DFT results

Within PET-OMat-S (machine-learned potential), a neutral Al interstitial in LaInAl (P31m) (27-atom cell, from the pure elements) (remark: doubtful: the cells may differ in a second way, such as a distortion that only some of them made, so their differences needn't come from the stated change) is found to have an energy of formation of 0.62 eV.

A neutral Li vacancy in MgLi₂I₄ (Cmmm) (42-atom supercell, elemental reference states) was studied in GGA-PBEsol, where its energy of formation equals 3.22 eV.

Within PET-MAD-S 1.6 (machine-learned potential), a neutral Se vacancy in SnPbSSe (P2/m) (32-atom supercell, elemental reference states) is found to have an energy of formation of 1.98 eV.

A neutral As vacancy (site 1 of 2) in Sc₄As₃Se (Cmmm) (32-atom supercell, elemental reference states) was studied in GGA-PBEsol, where its energy of formation equals 3.41 eV.

Within HSE, a neutral Ru vacancy in RuAsO₄ (I4₁md) (24-atom supercell, elemental reference states) (remark: doubtful: it includes the strain energy of another functional's geometry) is found to have an energy of formation of 4.22 eV.

Within GGA-PBEsol, a neutral Mg-on-S antisite defect in kononovite (MgNaSO₄F) (32-atom supercell, elemental reference states) is found to have an energy of formation of 6.55 eV.

A neutral In vacancy (site 1 of 4) in In₉Y₂Mg (P4/mmm) (24-atom supercell, elemental reference states) was studied in r²SCAN (remark: doubtful), where its energy of formation equals 0.43 eV.

A neutral Pt vacancy (site 3 of 4) in GaPt₇Ca₂P₃ (I4̄m2) (26-atom supercell, elemental reference states) was studied in MACE-MPA-0 (machine-learned potential), where its energy of formation equals 1.08 eV.

A neutral Al-on-Cr antisite in Mn2Cr3AlSe8 (R-3m) (28-atom cell, from the pure elements) was studied in HSE (remark: doubtful: it includes the strain energy of another functional's geometry), where its energy of formation equals -0.18 eV.

Within PET-OMat-S (machine-learned potential), a neutral Al vacancy (13-fold site) in Al₁₆Ru₇Ti₆ (Fm3̄m) (29-atom supercell, elemental reference states) is found to have an energy of formation of 2.55 eV.

A neutral Ti vacancy (site 1 of 3) in PdTa₂Ti₅ (Fmm2) (32-atom supercell, elemental reference states) was studied in GGA-PBEsol, where its energy of formation equals 1.55 eV.

A neutral F vacancy (site 1 of 3) in Y₂CsF₇ (Cmmm) (40-atom supercell, elemental reference states) was studied in GGA-PBEsol, where its energy of formation equals 6.52 eV.

Within SevenNet-0+D3(BJ) (machine-learned potential), a neutral P vacancy in K2CuP (Cmcm) (32-atom cell, from the pure elements) is found to have an energy of formation of 3.03 eV.

Neutral N at an interstitial site in Pd₂Ca₃ (P4/mbm) (Pd-rich environment, 30 atoms per supercell) was studied in r²SCAN+D3(BJ)-ATM, where its energy of formation equals -1.73 eV.

Within PET-OMat-S (machine-learned potential), a neutral Li interstitial in GdH3 (P-3c1) (24-atom cell, Gd-rich) is found to have an energy of formation of 0.03 eV.

A neutral Ag vacancy in silver bismuth ditelluride (R3̄m) (28-atom supercell, elemental reference states) was studied in HSE (remark: doubtful: it includes the strain energy of another functional's geometry), where its energy of formation equals 0.42 eV.